With PET-OMat-S (machine-learned potential), we obtain for B27 TiSi ((001)-plane biaxial strain: -0.75%) a volume per atom of 14.8 Å3/atom. With DFT (PBE), we obtain for TaScO4 in Cmc21 (+1.6% biaxial (100) strain at constant perpendicular cell length) a strain energy per atom of 4.508 meV per atom and a mean in-plane normal stress in the tension-positive convention of 3.908 GPa. Calculations on ZnMnTe2 in P-3m1 with WC (remark: not the ground state) yield a magnetic moment per atom of 1.12 Bohr magnetons per atom. With DFT (PBEsol), we obtain for Cd3MgZn2O6 in P31m (-0.5% uniaxial strain along [11-20]) a volume per atom of 13.8 Å3/atom. Calculations on Pb3S2Se in P-3m1 (-2% biaxial strain in the (0001) plane) with DFT (PBEsol) yield a calculated bandgap of 0.00 eV. With DFT (PBEsol), we obtain for Pd2IrCo2Si5 in P4mm (pressurized to 6 GPa) a calculated bandgap of 0.00 eV. With HSE06 hybrid DFT, we obtain for AlGa3As3Sb in Cm a calculated minimum direct band gap of 1.184 eV. With DFT (PBE), we obtain for WMo2 in Fmmm (-1.5% biaxial strain in the (001) plane) a volume per atom of 15.7 Å3/atom.